Simulation summary

FeCo3Al2 [P4/mmm], (110) surface
functional: PET-MAD, on structures that it relaxed and DFT didn't
remark: on (110), with the saddle 0.32 eV below the gas
dissociative adsorption barrier of gas-phase N2 (MLIP, on MLIP-relaxed structures): 0.00 eV

Na2MnAs2 [Ibam], (010) surface
functional: PET-MAD, on structures that it relaxed and DFT didn't
remark: on (010), next to As, Mn and Na
dissociative adsorption barrier of gas-phase N2 (MLIP, on MLIP-relaxed structures): 4.21 eV
activation energy for N2* dissociation (ML potential energies and geometries): 4.27 eV
N2 dissociation TS energy from a machine-learning potential on structures it optimized: 4.207 eV
MLIP energy of adjacent coadsorbed N2 fragments (MLIP-relaxed structures): 2.30 eV

FeCo4Ga3 [P4/mmm], (110) surface
functional: PET-MAD, on structures that it relaxed and DFT didn't
remark: on (110), with the saddle 0.37 eV below the gas
dissociative adsorption barrier of gas-phase N2 (MLIP, on MLIP-relaxed structures): 0.00 eV